At the r2SCAN level, TiNb2Co2NiSi3 (space group #14) shows a formation enthalpy of -0.75 eV per atom.
According to r2SCAN, Ti2CSb (space group #166) has a formation enthalpy of -0.72 eV per atom.
According to r2SCAN+rVV10, Sr2La5O3N4 (space group #139) has a formation enthalpy of -2.24 eV per atom.
According to r2SCAN+rVV10, Na2Ca2SiTe (space group #166) has a formation enthalpy of -0.79 eV per atom.
According to r2SCAN+rVV10, AgCu3In4Te8 (space group P1) has a formation enthalpy of -0.33 eV per atom.
At the r2SCAN+rVV10 level, Ba2Cd2As2S (space group #166) shows a formation enthalpy of -1.27 eV per atom.
At the r2SCAN level, LiAc2NbO6 (space group #14) shows a formation enthalpy of -3.31 eV per atom.
At the r2SCAN+rVV10 level, CsAl5Sb4Te2 (space group #119) shows a formation enthalpy of -0.47 eV per atom.
At the r2SCAN level, CdZnGe2O6 (space group C2/c) shows a formation enthalpy of -1.70 eV per atom.
At the r2SCAN level, Ru2PtSn6 (space group #164) shows a formation enthalpy of -0.20 eV per atom.
According to r2SCAN+rVV10, ThCo (space group #166) has a formation enthalpy of 0.00 eV per atom.
According to r2SCAN, RbBaTa2Nb3O9 (space group #99) has a formation enthalpy of -2.73 eV per atom.
According to r2SCAN, BaAcSiO3N (space group #14) has a formation enthalpy of -2.88 eV per atom.
At the r2SCAN level, AlTaO4 (space group Pbcn) shows a formation enthalpy of -3.22 eV per atom.
At the r2SCAN level, CaPbV2O8 (space group I-4m2) shows a formation enthalpy of -2.28 eV per atom.
According to r2SCAN, TaCoB3 (space group #63) has a formation enthalpy of -0.55 eV per atom.